DFT results

Formula & System & Method & Remark & EB^F(Hf 4f, solid) − EB^V(Hf 4f, HfF4 gas) [eV] \\
\hline
TiN(001)/HfO2(010)/TiN(001) heterostructure with HfO2 in the monoclinic phase & Hf atom (bonded to 5 O at 1.99 to 2.21 Å and 1 N at 2.17 Å; bonded to the added O; 2.2 Å into the monoclinic HfO2(010) from the electrode's outer plane) at interstitial O (2.1 Å into the monoclinic HfO2(010) from the electrode's outer plane) in a stack & r2SCAN ΔSCF & atoms' shifts narrowly missed their lab check; one small model of the interface; the stack has a lower, rebuilt form; includes a wider rearrangement of the stack; atoms move off their sites; a final state screened by an electron from the metal, up to 1 eV under the poorly screened one; the oxide's binding energies are probably too high & -8.82 \\
orthorhombic Hf0.5Zr0.5O2 capacitor with TiN(111) electrodes and an excess of 5.6 oxygen atoms per nm² & Hf atom (bonded to 1 H at 1.95 Å and 5 O at 2.04 to 2.17 Å; bonded to the added H; 3.0 Å into the orthorhombic Hf0.5Zr0.5O2 from the electrode's outer plane that the polarization points towards) at interstitial H (2.5 Å into the orthorhombic Hf0.5Zr0.5O2 from the electrode's outer plane that the polarization points towards) in a stack & PBEsol ΔSCF on r2SCAN geometries & atoms' shifts narrowly missed their lab check; one small model of the interface; the oxide has a head-to-head domain wall; a final state screened by an electron from the metal, up to 1 eV under the poorly screened one; the oxide's binding energies are probably too high & -8.56 \\
pair of Pt(111) electrodes separated by amorphous HfO2 & Hf atom (bonded to 7 O at 2.06 to 2.27 Å; 5.5 Å into the amorphous HfO2 from the electrode's outer plane) in a stack & r2SCAN ΔSCF & atoms' shifts narrowly missed their lab check; one small model of the interface; the stack has a lower, rebuilt form; the oxide's binding energies are probably too high & -9.49 \\
o-phase Hf0.5Zr0.5O2 with W(001) top and bottom electrodes and 6.0 added O per nm² & Hf atom (bonded to 6 O at 1.95 to 2.74 Å and 1 F at 2.23 Å; bonded to the added F; 3.2 Å into the orthorhombic Hf0.5Zr0.5O2 from the electrode's outer plane that the polarization points away from) at F on O's site (1.9 Å into the orthorhombic Hf0.5Zr0.5O2 from the electrode's outer plane that the polarization points away from) in a stack & r2SCAN ΔSCF & atoms' shifts narrowly missed their lab check; one small model of the interface; the stack has a lower, rebuilt form; the oxide's binding energies are probably too high & -8.58 \\
amorphous HfO2 between TaN(001) electrodes with 4.8 more O per nm² & Hf atom (bonded to 7 O at 2.02 to 2.49 Å; 2.4 Å from the defect's centre; 3.0 Å into the amorphous HfO2 from the electrode's outer plane) at an O vacancy (2.0 Å into the amorphous HfO2 from the electrode's outer plane) in a stack & r2SCAN ΔSCF & atoms' shifts narrowly missed their lab check; one small model of the interface; the stack has a lower, rebuilt form; includes a wider rearrangement of the stack; atoms move off their sites; a lower structure may be missing; a final state screened by an electron from the metal, up to 1 eV under the poorly screened one; the oxide's binding energies are probably too high & -8.19 \\
W(110)/m-HfO2(010)/W(110) stack with 5.6 extra O atoms per nm² & Hf atom (bonded to 5 O at 2.02 to 2.13 Å and 1 N at 2.13 Å; bonded to the added N; 2.9 Å into the monoclinic HfO2(010) from the electrode's outer plane) at N on O's site (1.7 Å into the monoclinic HfO2(010) from the electrode's outer plane) in a stack & r2SCAN ΔSCF & atoms' shifts narrowly missed their lab check; one small model of the interface; the oxide's binding energies are probably too high & -8.81 \\
Mo(110)/m-HfO2(010)/Mo(110) stack with 5.6 extra O atoms per nm² & Hf atom (bonded to 6 O at 2.04 to 2.31 Å; 2.7 Å into the monoclinic HfO2(010) from the electrode's outer plane) in a stack & PBEsol ΔSCF on r2SCAN geometries & atoms' shifts narrowly missed their lab check; one small model of the interface; a final state screened by an electron from the metal, up to 1 eV under the poorly screened one; the oxide's binding energies are probably too high & -8.99 \\